DFT results

monoclinic LiCdI3 in C2/m was studied in rev-vdW-DF2, where its hole effective mass m_h* harmonically averaged over directions equals 0.722 m_e.

BiSb3Se4Te2 in Cm was studied in rVV10 (remark: doubtful: the gap is so narrow that the bands may be inverted), where its hole effective mass m_h* harmonically averaged over directions equals 0.167 m_e.